Calculated properties

NbMo3S2Se6 (Cm), neutral S-on-Se antisite (site 2 of 6), 24-atom cell; rev-vdW-DF2; near-Fermi-level density of states (DOS, window half-width ≈ 0.4 eV): 0.337 states/eV per atom